DFT results

r2SCAN+U predicts that Li2AlMoO4 (P2/c) has a calculated smallest valence-to-conduction band separation at the same k-point of 3.08 eV.

HSE06 hybrid DFT gives rhombohedral BaGd2Th2O8 (No. 166) a calculated smallest valence-to-conduction band separation at the same k-point of 4.83 eV.

HSE06 hybrid DFT predicts that cubic lutetium oxyfluoride (No. 216) has a calculated smallest valence-to-conduction band separation at the same k-point of 7.38 eV and a density ρ of 9.37 g cm⁻³.

HSE06 hybrid DFT gives monoclinic SrPbAu4S4 (No. 5) a calculated smallest valence-to-conduction band separation at the same k-point of 2.58 eV.

r2SCAN+U predicts that monoclinic BaBi2NiO6 (No. 4) has a calculated smallest valence-to-conduction band separation at the same k-point of 1.46 eV.

r2SCANh predicts that tetragonal LiAgIn2S4 (No. 82) has a calculated smallest valence-to-conduction band separation at the same k-point of 2.40 eV, a density ρ of 4.15 g cm⁻³ and a decomposition energy (negative if stable) of 0 meV per atom.

HSEsol predicts that hexagonal Sr3AsS2 (No. 189) has a calculated smallest valence-to-conduction band separation at the same k-point of 1.36 eV, a density ρ of 3.98 g cm⁻³ and a decomposition energy (negative if stable) of 131 meV per atom.

HSE06 hybrid DFT predicts that orthorhombic CsPdCl3 (No. 72) has a calculated smallest valence-to-conduction band separation at the same k-point of 3.07 eV.